Simulation summary

rhombohedral yttrium oxyfluoride (YOF) [R-3m], vacancy-mediated Ti diffusion on the Y sublattice, rhombohedral, -2 charge state by HSE06 (remark: In r2SCAN the search met a form with two or more host atoms on other elements' sites, 2.3 eV under the path's top; The lowest form's or the saddle's largest moves, in the smaller cell and then in HSE06, add up to over 0.8 Å, so HSE06's value is less sure) -> migration barrier in the (0 0 1) plane 3.25 eV